Calculated properties

According to r²SCAN+rVV10, the reaction Ga* + 3 F* + 2 Htfac(g) → Ga vacancy + GaF(tfac)2(g) + 2 HF(g) (tfac = trifluoroacetylacetonate) at a top Ga atom (originally bonded to 5 F) on (01-12) GaF$_{3}$ at the fivefold site (2.01 nm^2 surface supercell) (remark: this method missed its lab check on which materials etch) has an overall reaction energy per atom removed of 3.69 eV. According to rev-vdW-DF2//r²SCAN+rVV10, the reaction Ni* + 2 HCl(g) + 2 CO(g) → NiCl2(CO)2(g) + H2(g) at the added Ni atom (originally bonded to 3 Ni) on Ni(111) (one adatom) (1.30 nm^2 surface supercell) (remark: not checked against measurements) has an overall reaction energy per atom removed of -2.01 eV. According to ωB97M-V//r²SCAN+rVV10, the reaction Zr* + 4 F* + 2 CH3COOH(g) → ZrF2(CH3COO)2(g) + 2 HF(g) at the added Zr atom (originally bonded to 6 F) on β-ZrF$_{4}$(100) with one added ZrF$_{4}$ unit (1.54 nm^2 surface supercell) (remark: r2SCAN+rVV10 missed its lab check on which materials etch) has an overall reaction energy per atom removed of 2.17 eV. According to rev-vdW-DF2//r²SCAN+rVV10, the reaction Sr* + 2 F* + NH3(g) → Sr vacancy + SrF2(NH3)(g) at a top Sr atom (originally bonded to 7 F) on SrF2(111) (1.29 nm² cell) (remark: not checked against measurements) has an overall reaction energy per atom removed of 5.41 eV. At the r²SCAN+rVV10 level, the reaction Zn* + 2 F* + 2 CH3COOH(g) → Zn vacancy + Zn(CH3COO)2(g) + 2 HF(g) at a top Zn atom (originally bonded to 5 F) on (110) ZnF$_{2}$ surface (1.65 nm^2 surface supercell) (remark: this method missed its lab check on which materials etch) shows an overall reaction energy per atom removed of 3.47 eV. According to RPBE//r²SCAN+rVV10, the etch reaction Co(s) + 2 HCOOH(g) → Co(HCOO)2(g) + H2(g) of bulk Co crystal [P63/mmc] (remark: only r2SCAN+rVV10 has a lab check's verdict; its electronic state is in doubt) has an overall reaction energy per atom removed of 1.63 eV. According to r²SCAN+rVV10, the etch reaction MgO(s) + 2 HCl(g) + 2 THF(g) → MgCl2(THF)2(g) + H2O(g) of bulk solid MgO [Fm-3m] has an overall reaction energy per atom removed of -0.99 eV. At the RPBE//r²SCAN+rVV10 level, the etch reaction LiF(s) + Hdmae(g) → Li(dmae)(g) + HF(g) (dmae = 2-dimethylaminoethoxide) of bulk solid LiF [Fm-3m] (remark: only r2SCAN+rVV10 has a lab check's verdict) shows an overall reaction energy per atom removed of 2.73 eV. At the r²SCAN+rVV10 level, the reaction Y* + 3 F* + 3 CH4(g) → Y(CH3)3(g) + 3 HF(g) at the added Y atom (originally bonded to 6 F) on YF$_{3}$(010) with an extra YF$_{3}$ formula unit (1.66 nm^2 surface supercell) (remark: this method missed its lab check on which materials etch) shows an overall reaction energy per atom removed of 11.79 eV. According to HSE06-D3(BJ)//r²SCAN+rVV10, the reaction Al* + 3 F* + Htfac(g) → AlF2(tfac)(g) + HF(g) (tfac = trifluoroacetylacetonate) at the added Al atom (originally bonded to 5 F) on alpha-AlF$_{3}$ (01-12) slab with one surplus AlF$_{3}$ formula unit on the surface (1.92 nm^2 surface supercell) (remark: r2SCAN+rVV10 missed its lab check on which materials etch) has an overall reaction energy per atom removed of 2.16 eV. At the r²SCAN+rVV10 level, the etch reaction LaCl3(s) + dmpe(g) → LaCl3(dmpe)(g) (dmpe = 1,2-bis(dimethylphosphino)ethane) of bulk solid LaCl$_{3}$ [P63/m] shows an overall reaction energy per atom removed of 1.52 eV. At the r²SCAN+rVV10 level, the reaction Zr* + 4 F* + 3 H2O(g) → Zr vacancy + ZrF(OH)3(g) + 3 HF(g) at a top Zr atom (originally bonded to 6 F) on β-ZrF4(100) (1.54 nm² cell) (remark: this method missed its lab check on which materials etch) shows an overall reaction energy per atom removed of 5.16 eV. According to RPBE//r²SCAN+rVV10, the etch reaction CuCl(s) + CH3OH(g) → Cu(OCH3)(g) + HCl(g) of bulk solid CuCl [F-43m] (remark: only r2SCAN+rVV10 has a lab check's verdict) has an overall reaction energy per atom removed of 2.58 eV. At the HSE06-D3(BJ)//r²SCAN+rVV10 level, the reaction Zr* + 4 F* + DME(g) → Zr vacancy + ZrF4(DME)(g) (DME = 1,2-dimethoxyethane) at a top Zr atom (originally bonded to 6 F; already out on the surface, 6.4 Å from its lattice site) on fluorinated monoclinic ZrO2(-111), with 18.0 F per nm² (in a rebuilt form of the surface, 1.33 nm² cell) (remark: not checked against measurements; the surface has many rebuilt forms, and lower ones may exist; the surface is metastable, as it has a lower form) shows an overall reaction energy per atom removed of 1.26 eV. According to HSE06-D3(BJ)//r²SCAN+rVV10, the etch reaction ScF3(s) + 3 HNMe2(g) → Sc(NMe2)3(g) + 3 HF(g) of bulk ScF3 [Pm-3m] (remark: only r2SCAN+rVV10 has a lab check's verdict) has an overall reaction energy per atom removed of 7.62 eV. At the rev-vdW-DF2//r²SCAN+rVV10 level, the reaction Sn* + 4 F* + 4 CH3SH(g) → Sn vacancy + Sn(SCH3)4(g) + 4 HF(g) at a top Sn atom (originally bonded to 6 F) on SnF4(001) (1.65 nm² cell) (remark: r2SCAN+rVV10 missed its lab check on which materials etch) shows an overall reaction energy per atom removed of 2.55 eV. According to HSE06-D3(BJ)//r²SCAN+rVV10, the etch reaction BaF2(s) + 2 pyridine(g) → BaF2(py)2(g) (py = pyridine) of bulk solid BaF$_{2}$ [Fm-3m] (remark: only r2SCAN+rVV10 has a lab check's verdict) has an overall reaction energy per atom removed of 2.63 eV. According to RPBE//r²SCAN+rVV10, the etch reaction CuBr(s) + CO(g) → CuBr(CO)(g) of bulk solid CuBr [F-43m] (remark: only r2SCAN+rVV10 has a lab check's verdict) has an overall reaction energy per atom removed of -0.52 eV. At the rev-vdW-DF2//r²SCAN+rVV10 level, the reaction Fe* + 2 HCl(g) + 2 NH3(g) → FeCl2(NH3)2(g) + H2(g) at the added Fe atom (originally bonded to 4 Fe) on Fe(110) (one adatom) (1.44 nm^2 surface supercell) (remark: not checked against measurements) shows an overall reaction energy per atom removed of -1.75 eV. According to r²SCAN+rVV10, the reaction Mn* + 2 Cl* + HNMe2(g) → Mn vacancy + MnCl(NMe2)(g) + HCl(g) at a top Mn atom (originally bonded to 5 Cl) on (10-14) MnCl$_{2}$ surface (1.58 nm^2 surface supercell) (remark: this method missed its lab check on which materials etch) has an overall reaction energy per atom removed of 4.12 eV. According to rev-vdW-DF2//r²SCAN+rVV10, the reaction Zn* + 2 Cl* + HI(g) → Zn vacancy + ZnClI(g) + HCl(g) at a top Zn atom (originally bonded to 4 Cl) on δ-ZnCl$_{2}$(100) surface (1.82 nm^2 surface supercell) (remark: r2SCAN+rVV10 missed its lab check on which materials etch) has an overall reaction energy per atom removed of 1.97 eV. At the HSE06-D3(BJ)//r²SCAN+rVV10 level, the etch reaction NiO(s) + 2 HCl(g) + CO(g) → NiCl2(CO)(g) + H2O(g) of bulk solid NiO [Fm-3m] (remark: only r2SCAN+rVV10 has a lab check's verdict; another spin state is close in energy) shows an overall reaction energy per atom removed of 0.35 eV. At the ωB97M-V//r²SCAN+rVV10 level, the etch reaction InF3(s) + 2 H2O(g) → InF(OH)2(g) + 2 HF(g) of bulk InF3 [R-3c] (remark: only r2SCAN+rVV10 has a lab check's verdict) shows an overall reaction energy per atom removed of 4.01 eV. At the ωB97M-V//r²SCAN+rVV10 level, the reaction Sn* + 4 F* + 3 CH3SH(g) → Sn vacancy + SnF(SCH3)3(g) + 3 HF(g) at a top Sn atom (originally bonded to 5 O and 1 F) on fluorine-terminated rutile SnO$_{2}$(110) at 9.3 F nm⁻² (1.29 nm^2 surface supercell) (remark: r2SCAN+rVV10 missed its lab check on which materials etch; sensitive to the slab's thickness) shows an overall reaction energy per atom removed of 5.37 eV. At the ωB97M-V//r²SCAN+rVV10 level, the reaction Hf* + 4 Cl* + 4 CF3COOH(g) → Hf vacancy + Hf(CF3COO)4(g) + 4 HCl(g) at a top Hf atom (originally bonded to 4 O and 3 Cl) on chlorinated m-HfO$_{2}$(-111), Cl areal density 9.2 × 10¹⁴ cm⁻² (1.31 nm^2 surface supercell) (remark: r2SCAN+rVV10 missed its lab check on which materials etch; includes the strain of a crowded layer; may include a rearrangement of the surface) shows an overall reaction energy per atom removed of 1.54 eV. At the rev-vdW-DF2//r²SCAN+rVV10 level, the reaction La* + 3 HCl(g) + TMEDA(g) → La vacancy holding 3 H + LaCl3(TMEDA)(g) (TMEDA = tetramethylethylenediamine) at a top La atom (originally bonded to 6 O) on pristine (0001) facet of h-La$_{2}$O$_{3}$ (1.20 nm^2 surface supercell) (remark: not checked against measurements) shows an overall reaction energy per atom removed of -2.94 eV. According to rev-vdW-DF2//r²SCAN+rVV10, the etch reaction CuCl2(s) + PF3(g) → CuCl2(PF3)(g) of bulk solid CuCl$_{2}$ [C2/m] (remark: only r2SCAN+rVV10 has a lab check's verdict) has an overall reaction energy per atom removed of 1.03 eV. At the ωB97M-V//r²SCAN+rVV10 level, the reaction Ga* + 3 CH3SH(g) → Ga vacancy holding 3 H + Ga(SCH3)3(g) at a top Ga atom (originally bonded to 3 O) on pristine β-Ga$_{2}$O$_{3}$(010) (1.37 nm^2 surface supercell) (remark: r2SCAN+rVV10 missed its lab check on which materials etch; the surface is metastable, as it has a lower form) shows an overall reaction energy per atom removed of -3.13 eV. At the HSE06-D3(BJ)//r²SCAN+rVV10 level, the etch reaction AgCl(s) + H(Me2amd)(g) → Ag(Me2amd)(g) + HCl(g) (Me2amd = N,N'-dimethylacetamidinate) of bulk solid AgCl [Fm-3m] (remark: only r2SCAN+rVV10 has a lab check's verdict) shows an overall reaction energy per atom removed of 3.58 eV. According to RPBE//r²SCAN+rVV10, the etch reaction 1/2 Y2O3(s) + 3 HCl(g) + 2 THF(g) → YCl3(THF)2(g) + 1.5 H2O(g) of bulk solid Y$_{2}$O$_{3}$ [Ia-3] (remark: only r2SCAN+rVV10 has a lab check's verdict) has an overall reaction energy per atom removed of -1.55 eV. According to HSE06-D3(BJ)//r²SCAN+rVV10, the reaction Co* + 2 Cl* + en(g) → CoCl2(en)(g) (en = ethylenediamine) at the added Co atom (originally bonded to 4 Cl) on CoCl$_{2}$(10-14) with an extra CoCl$_{2}$ formula unit (1.49 nm^2 surface supercell) (remark: not checked against measurements) has an overall reaction energy per atom removed of -0.72 eV. According to r²SCAN+rVV10, the etch reaction CaF2(s) + H(Me2amd)(g) → CaF(Me2amd)(g) + HF(g) (Me2amd = N,N'-dimethylacetamidinate) of bulk solid CaF$_{2}$ [Fm-3m] has an overall reaction energy per atom removed of 4.87 eV.